ScAgZn2 (space group Fm-3m), neutral Sc-on-Ag antisite, 32-atom cell
functional: LDA
DOS near EF (about ±0.4 eV): 0.454 states/eV per atom

TiCo6Si6 (space group #162)
functional: PBEsol
DOS near EF (about ±0.4 eV): 0.665 states/eV per atom
spin polarisation near the Fermi level: -1.29 %
maximum local spin moment: 0.225 μB

Ti4AgCu3Al4 (space group Amm2), neutral Ti vacancy (next to 2 Ag, 7 Al, 3 Cu and 4 Ti), 36-atom cell
functional: r2SCAN
DOS near EF (about ±0.4 eV): 0.534 states/eV per atom
spin polarisation near the Fermi level: 3.87 %
net magnetic moment of the simulation cell (spin only): 14.12 μB
maximum local spin moment: 1.218 μB

BaLa5Sb6 (space group #12)
functional: HSE03
DOS near EF (about ±0.4 eV): 0.434 states/eV per atom

Mg2ZrRh (space group #216), substitutional cadmium impurity at the magnesium site (next to 4 Mg and 4 Zr), substituted fraction x = 1/16
functional: r2SCAN+SOC
DOS near EF (about ±0.4 eV): 0.790 states/eV per atom

AlB2-type vanadium diboride (space group #191), substitutional sodium impurity at the vanadium site, substituted fraction x = 1/8
functional: LDA
DOS near EF (about ±0.4 eV): 0.356 states/eV per atom

IrAl2O6 (space group P42/mnm)
functional: SCAN
DOS near EF (about ±0.4 eV): 0.364 states/eV per atom

PdSe2 (space group Pa-3), V substituting for Pd, 1 in 8
functional: HSE12
DOS near EF (about ±0.4 eV): 0.418 states/eV per atom

FeCo4Al5 (space group #123), neutral missing iron atom, 40-atom simulation cell
functional: PBEsol
DOS near EF (about ±0.4 eV): 0.539 states/eV per atom
spin polarisation near the Fermi level: -2.67 %
net magnetic moment of the simulation cell (spin only): 0.180 μB
maximum local spin moment: 0.219 μB

V6MnCo (space group P4/mmm), Ni substituting for Co, 1 in 4
functional: r2SCAN+rVV10
DOS near EF (about ±0.4 eV): 0.847 states/eV per atom

PtCu6 (space group #166), neutral missing platinum atom, 28-atom simulation cell
functional: HSE12s
DOS near EF (about ±0.4 eV): 0.215 states/eV per atom

Ca2Ir4NiP3 (space group #115), neutral missing calcium atom, 30-atom simulation cell
functional: r2SCAN+rVV10
DOS near EF (about ±0.4 eV): 0.528 states/eV per atom

La2PdAs2 (space group #194)
functional: HSE06
DOS near EF (about ±0.4 eV): 0.150 states/eV per atom

HfTa5C6 (space group #12)
functional: HISS
remark: doubtful
DOS near EF (about ±0.4 eV): 0.214 states/eV per atom

Ti3B4 (space group #12), substitutional carbon impurity at the boron site (3-fold site), substituted fraction x = 1/20
functional: r2SCAN+rVV10
DOS near EF (about ±0.4 eV): 0.342 states/eV per atom

Ag4Cu (space group #139), neutral copper-on-silver antisite (next to 8 Ag and 4 Cu), 25-atom simulation cell
functional: r2SCAN
DOS near EF (about ±0.4 eV): 0.255 states/eV per atom

CrCo2Ge (space group Fm-3m), neutral Co vacancy, 32-atom cell
functional: PBEsol
DOS near EF (about ±0.4 eV): 0.771 states/eV per atom
spin polarisation near the Fermi level: 80.35 %
net magnetic moment of the simulation cell (spin only): 29 μB
maximum local spin moment: 2.100 μB

ZrTa4Nb3N8 (space group #156), substitutional carbon impurity at the nitrogen site (site 7 of 8), C doping level: 4.17%
functional: PBEsol
DOS near EF (about ±0.4 eV): 0.275 states/eV per atom

NbRuN (space group #129)
functional: HSE06
DOS near EF (about ±0.4 eV): 0.313 states/eV per atom
Hill shear modulus: 180.7 GPa
aggregate Young's modulus Y (VRH): 455.3 GPa
C11: 583.9 GPa
C12: 264.7 GPa
C13: 167.7 GPa

HfZrC2 (space group #156), substitutional titanium impurity at the zirconium site (site 2 of 3), substituted fraction x = 1/9
functional: PBEsol
DOS near EF (about ±0.4 eV): 0.154 states/eV per atom

Ba2YAg3Bi4 (space group #115), neutral missing silver atom (5-fold site), 30-atom simulation cell
functional: HSE03
DOS near EF (about ±0.4 eV): 0.328 states/eV per atom

FeAl3Si2 (space group Pbcn), Zn substituting for Si, 1 in 8
functional: r2SCAN+rVV10
remark: doubtful: the average over energy may be far from the value at the Fermi level itself, and can even change the other way
DOS near EF (about ±0.4 eV): 0.261 states/eV per atom

D022 vanadium trialuminide, substitutional rhenium impurity at the aluminum site (site 2 of 2), substituted fraction x = 1/27
functional: PBEsol
DOS near EF (about ±0.4 eV): 0.480 states/eV per atom

CuAl7 (space group #123), neutral copper-on-aluminum antisite (site 4 of 4), 32-atom simulation cell
functional: rev-vdW-DF2
DOS near EF (about ±0.4 eV): 0.361 states/eV per atom